Calculated properties

compound & space group & method & remark & mean density of states in a window of roughly ±0.4 eV centred on E$_{F}$ [states/eV per atom] \\
\hline
RhPd3Te6 & R3 & PBEsol & doubtful & 0.482 \\